Q: What does r2SCAN give for alpha-Sr2VO4 (space group I4/mmm) (remark: the magnetic order is undecided)?
A: The magnetization M is 0.14 Bohr magnetons per atom.

Task: estimate the HSE06 result for Ca6NiCu5As6 (space group Amm2).
Answer: magnetization M 0.00 Bohr magnetons per atom

Q: What does r2SCAN give for Ir6ZnAl5 (space group Immm)?
A: The theoretical density is 13.98 g/cm³, the decomposition energy ΔEd (compound minus competing phases) is -9 meV atom⁻¹, the energy of cohesion is 6.13 eV/atom and the Fermi-level density of states is 0.11 per eV per atom.

Q: What does r2SCAN+rVV10 give for YInS2 (space group R-3m)?
A: The modulus of elasticity in shear is 27 GPa and the modulus of elasticity is 69 GPa.